Calculated properties

## BaRhGe$_3$ (I4mm), relaxed using the r2SCAN functional
PBEsol results
ballistic conductance per unit area across the (001) plane: 0.404 ×10¹⁵ S/m²
ballistic conductance per unit area across the (100) plane: 0.342 ×10¹⁵ S/m²
ballistic conductance per unit area across the (110) plane: 0.336 ×10¹⁵ S/m²
ballistic conductance per unit area across the (101) plane: 0.367 ×10¹⁵ S/m²
ballistic conductance per unit area across the (111) plane: 0.349 ×10¹⁵ S/m²

## the aqueous cleavage of the Si-N bond of Si(CH2SiH3)(OH)2-NHSiH3 (a cluster model of SiCN) by HF2⁻, 3 further explicit waters, etchant at 1 mol/L, associative path
ωB97M-V/C-PCM//B3LYP-D4 results
remark: this method missed its lab check; in ωB97M-V/SMD it lies below a neighboring minimum, so is no barrier from that side
Gibbs free energy change ΔG on going from the separated reactants to the second TS (Si–N scission) at 25 °C: 10.8 kJ/mol